r2SCAN meta-GGA gives the neutral Zn self-interstitial in Zn2Ru2YC (P4/mmm) (24-atom cell) a displacement d_max of the most displaced host atom of 0.459 Å. PET-OMat-S (machine-learned potential) gives Ba3SrV2O8 (Amm2) an incompressibility of 93 GPa. DFT (PBEsol) predicts that Pt7Rh3(100) (C2/m) (20.6 Å film) has a density of states within about 0.2 eV of the Fermi energy of 1.848 states/eV per atom. DFT (PBEsol) predicts that TiCaF6(100) (C2/m) (4.1 Å film) has an ionization energy of 8.98 eV. r2SCAN+SOC gives a neutral C interstitial in TaRhP (P31m) (27-atom cell) (remark: doubtful: the average over energy may be far from the value at the Fermi level itself, and can even change the other way) a density of states within about 0.4 eV of the Fermi energy of 0.421 states/eV per atom. DFT (PBEsol) predicts that Ag2Au6Ge(010) (Cmmm) (14.1 Å film) has a surface energy σ of 1.07 J m⁻². r2SCAN+rVV10 predicts that a Sn atom occupying a Cd lattice site in B2 CdYb (1 in 16) has a substitution energy of -0.98 eV. PET-OMAD-S (machine-learned potential) gives the (100) surface of ZrIrPtZn (I-4m2) (10.2 Å film) a surface energy σ of 2.08 J m⁻².